a regular Si-Si bond with added NH near the interface of SiO2 on Si(001), 0.2 Å into the amorphous SiO2 from interface 2 by TASK (remark: one site in one model; one charge is only metastable; a lower structure may be missing; the same calculation in HSE06 missed its lab check) → thermodynamic transition level ε(+2/+1) relative to the Si valence band maximum -0.35 eV, thermodynamic transition level ε(+2/0) relative to the Si valence band maximum -1.09 eV, thermodynamic transition level ε(+1/0) relative to the Si valence band maximum -1.83 eV